Crystal & Space group & System & Functional & Result \\
\hline
BaCu$_{2}$TiS$_{3}$Se & No. 1 & - & SCAN0 & computed smallest direct gap 2.804 eV \\
ScSeF & No. 12 & under biaxial strain of +2.25% in the (001) plane, other dimensions fixed & rVV10 & computed smallest direct gap 1.696 eV \\
CdAs$_{2}$ & No. 98 & (110) biaxial strain, ε = -1.5% & HSE06 & computed smallest direct gap 1.563 eV; energy relative to the unstrained cell 3.852 meV/atom; mean in-plane stress, positive in tension -1.658 GPa \\
Sb2Se2Te & R-3m & - & HSE06+D3 & computed smallest direct gap 0.922 eV \\
InGaSSe2 & Cc & -1% biaxial strain in the (010) plane & AM05 & computed smallest direct gap 1.107 eV \\
ordered Sn$_{0.8}$Ge$_{0.2}$Te & No. 79 & - & HSE06 & computed smallest direct gap 0.737 eV \\
thortveitite-type Sc$_{2}$Ge$_{2}$O$_{7}$ & No. 12 & (100) biaxial strain, ε = -3% & HSE06 & computed smallest direct gap 6.277 eV \\
CaGaH$_{5}$ & No. 4 & (001) biaxial strain, ε = +2% & HSE06 & computed smallest direct gap 4.085 eV; energy relative to the unstrained cell 2.002 meV/atom; mean in-plane stress, positive in tension 1.448 GPa \\
YAlO$_{3}$ & No. 62 & under uniaxial strain of -1.2% in the [100] direction & HSE06 & computed smallest direct gap 7.321 eV \\
Ca2LaTaO6 & C2/m & +1.12% shear strain between [100] and [010] & HSE06 & computed smallest direct gap 4.830 eV \\
CsNa$_{2}$YCl$_{6}$ & No. 146 & - & HISS & computed smallest direct gap 7.307 eV \\
LuScO3 & P21/m & - & PBEsol & computed smallest direct gap 4.160 eV \\